DFT results

Task: estimate the r²SCAN+rVV10 with HSE06 band edges result for the SrAg5 (0001)/CaF2 (111) interface (remark: this method failed a lab check: a barrier's change between two metals on one substrate).
Answer: n-type Schottky barrier height 2.56 eV and p-type Schottky barrier height 6.94 eV